Computed values

compound, system, functional, remark, ΔH(298 K) relative to separated reactants [kJ mol⁻¹]
gas-phase adduct of MoO2(NH2)Cl with NH3 preceding protonolysis to MoO2(NH2)2 and HCl, multiplicity: singlet, PW6B95-D3(BJ)//ωB97X-D3(BJ), not checked against measurements, -51.3
InBrF2···BBr2F product complex formed by gas-phase ligand exchange between InF3 and BBr3, multiplicity: singlet, PBE0-D3(BJ)//ωB97X-D3(BJ), not checked against measurements, -220.3
the product complex of the gas-phase protolysis Mo(N(CH3)2)4 + (CH3)2NNH2 → Mo(CH3N(CH3)NH)(N(CH3)2)3 + HN(CH3)2, singlet, PW6B95-D3(BJ)//ωB97X-D3(BJ), not checked against measurements, -48.3
intermediate in the gas-phase exchange of ligands between ScBr3 and Ga(CH3)3 to give Sc(CH3)Br2 and Ga(CH3)2Br, "2S+1 = 1, both reactant-side and product-side bonds present", PBE0-D3(BJ)//ωB97X-D3(BJ), not checked against measurements, -125.5
the reactant complex of the gas-phase abstraction Co(acac)2 + Cl → Co(CH3C(O)CHC(CH2)O)(acac) + HCl, quintet; acac: acetylacetonate, PBE0-D3(BJ)//ωB97X-D3(BJ), not checked against measurements, -134.2
Re(C2H5)F5···Al(C2H5)2F product complex formed by gas-phase ligand exchange between ReF6 and Al(C2H5)3, in the doublet electronic state, PBE0-D3(BJ)//ωB97X-D3(BJ), not checked against measurements; strong spin-orbit coupling is left out, -216.6
initial complex of HfI4 with SiH(CH3)3 on the gas-phase ligand-exchange pathway to HfHI3 + SiI(CH3)3, multiplicity: singlet, ωB97M-V//ωB97X-D3(BJ), not checked against measurements, -35.1
reactant complex of the gas-phase abstraction Co(tmeda)Cl2 + O → Co(CH3N(CH2)CH2CH2N(CH3)CH3)Cl2 + OH, quartet; tmeda: tetramethylethylenediamine, ωB97M-V//ωB97X-D3(BJ), not checked against measurements, -104.0
the reactant complex of the gas-phase abstraction Al(CH3)2Cl + Br → Al(CH2)(CH3)Cl + HBr, doublet, PW6B95-D3(BJ)//ωB97X-D3(BJ), not checked against measurements, -123.1
product complex of the gas-phase abstraction Rh(EtCp)(CO)2 + O → Rh(cyclo[C(CHCH3)CHCHCHCH])(CO)2 + OH, on the triplet surface, r2SCAN-D4//ωB97X-D3(BJ), not checked against measurements, -171.3
reactant complex of the gas-phase ligand exchange NbBr5 + Al(N(CH3)2)3 → Nb(N(CH3)2)Br4 + Al(N(CH3)2)2Br, multiplicity: singlet, PW6B95-D3(BJ)//ωB97X-D3(BJ), not checked against measurements, -50.3
the reactant complex of the gas-phase ligand exchange SiH2Cl2 + Si(CH3)3(N(CH3)2) → SiHCl2N(CH3)2 + SiH(CH3)3, singlet, PBE0-D3(BJ)//ωB97X-D3(BJ), not checked against measurements, -21.7